CsPtPS4 (I4/mcm) was studied in DFT-PBE, where its volume equals 34.7 Å³/atom. La2O2Cl (P4/nmm) was studied in r²SCAN+rVV10, where its volume equals 22.2 Å³/atom. GdOF (I4/m) was studied in DFT (r2SCAN), where its net magnetic moment equals 0.00 μB/atom. Within r²SCAN+rVV10, LuHO (P4/nmm) is found to have a density of 8.81 g/cm³, an energy above competing phases of 78 meV/atom and a cohesive energy of 5.69 eV/atom.